compound  system  method  remark  energy of the crystal that it was cut from relative to the bulk rutile (P42/mnm) phase [meV per cation]
a free-standing (001) film of 2 cation layers cut from α-PbO2-type (Pbcn) GeO2  indexed on a 4.3 × 5.3 × 4.8 Å cell, bare  HSE06 on r2SCAN+rVV10 geometries  not checked against measurements  114.9
(001) slab in vacuum with 4 cation layers cleaved from bulk α-PbO₂-type SnO₂ (space group Pbcn)  clean slab, indexed to a 4.7 × 5.7 × 5.2 Å bulk cell  one-shot HSE06 on r2SCAN+rVV10 orbitals and geometries  not checked against measurements  59.5
(100) slab in vacuum with 2 cation layers cleaved from bulk α-PbO₂-type TiO₂ (space group Pbcn)  clean slab, indexed to a 4.5 × 5.5 × 4.9 Å bulk cell  LDA on r2SCAN+rVV10 geometries  not checked against measurements; these methods wrongly put other TiO2 phases below rutile  -28.2